1. [TaO(C₃H₂O₄)(OH)₃]2- in aqueous media, distorted octahedral, singlet, ligand bound by 2 carboxyl O; ligand, in any protonation state: malonate: ωB97M-V/SMD//B3LYP-D4 with no outer waters highest occupied molecular orbital (HOMO) energy -9.802 eV, LUMO energy (may be a diffuse state) 0.892 eV, continuum solvation free energy ΔG_solv -798.2 kJ mol⁻¹, dipole moment (origin at the center of mass) 4.90 D
2. inward Cl diffusion step at the NiAl(110) surface terminated by Al and Ni, 1.4 Cl·nm⁻², most stable surface site → most stable 2.15–4.3 Å subsurface site: RPBE + harmonic transition-state theory on rescaled rev-vdW-DF2 geometries and vibrations (remark: not checked against measurements; the saddle leads to a state with a displaced host atom) common logarithm of the first-order rate constant (s⁻¹) at 200 °C -59.5, common logarithm of the first-order rate constant (s⁻¹) at 300 °C -47.1, common logarithm of the first-order rate constant (s⁻¹) at 400 °C -38.3
3. Ta₂AlC (space group P6₃/mmc, hexagonal), Fe diffusion by exchange with a vacancy, substitutional on the Al site, paired with V_Al: r2SCAN (remark: this method missed its lab check) activation energy of diffusion at a fixed vacancy concentration 0.95 eV
4. wurtzite aluminum nitride, defect pair of a Si-for-Al substitution and a Ti-for-Al substitution, charge 0, spin 1, about C1 symmetry, nucleus: Ti with 4 N at 2.06 to 2.18 Å, part of the defect and with the most spin: PBEsol on HSE06 geometries (remark: transition-metal guests' couplings missed their lab check; the orbital term is left out, and may be large) axial component of the ⁴⁷Ti hyperfine tensor, (A∥ − a_iso)/2 -3.75 MHz
5. α-aluminium oxide, Ir-for-Al substitution, charge -3, spin 1/2, about C1 symmetry, nucleus: O with 4 Al at 1.79 to 2.08 Å, 2.84 Å from the atom with the most spin: HSE06 (remark: this charge is never the stable one) site-projected net spin of p character (PAW sphere) 0.007 electrons
6. layered hexagonal (held flat) GaN with Mg on 16.7% of the cation sites and Ti on 16.7% of the cation sites, clamped to the wurtzite phase's (0001) plane at +2% biaxial strain, one quasi-random Ga32Mg8Ti8N48 cell: r2SCAN+rVV10 effective coordination number of N 3.6, mean bond length of nitrogen atoms 1.930 Å
7. diamond cubic Si (space group Fd-3m), Ga on Si's site next to Pt on Si's site, charge 0, spin 1/2, about Cs symmetry, nucleus: Si with 3 Si at 2.34 to 2.36 Å and 1 Pt at 2.35 Å, 2.35 Å from the atom with the most spin: DD-PBE0 on HSE06 geometries (remark: the isotropic part lacks core polarization) isotropic ²⁹Si hyperfine parameter A_iso -65.0 MHz, ²⁹Si dipolar hyperfine coupling T (A∥ = a_iso + 2T) -23.2 MHz
8. CH₃ adsorbed on a Co/Si-terminated CoSi(100) slab already carrying 3.2 Me-amd per nm², 1.56 nm² cell, Me-amd: N,N'-dimethylacetamidinate: optB88-vdW//rev-vdW-DF2 (remark: the same calculation in rev-vdW-DF2 missed its lab check on clean surfaces; the layer has a lower arrangement that the search missed; the clean surface's cell may differ in width) adsorption energy relative to that on the clean surface (positive = destabilized) 0.21 eV